DFT results

VAt2 (P-3m1) | r2SCAN+rVV10 | ⟨μ_spin(V)⟩ including induced moments: 3 Bohr magnetons
Ti2Co3Zn (P4/mmm) | r²SCAN | L* (CIELAB colour): 78 | CIELAB a*: -3 | b* coordinate in CIELAB colour space: 0.00 | C*: 3
Y6C2S (C2/m) | r²SCAN | C44: 33.2 GPa | C55: 51.7 GPa | C66: 39.4 GPa | C15: -5.2 GPa | C25: 8.4 GPa | C35: 14.4 GPa
CaMg2Br6 (C2/m) | r2SCAN+rVV10 | valence band DOS mass: 2.3 m₀ | effective density of states in the valence band at 300 K: 8.6e+19 cm^-3 | E(VB) − E(VB−1): 0.13 eV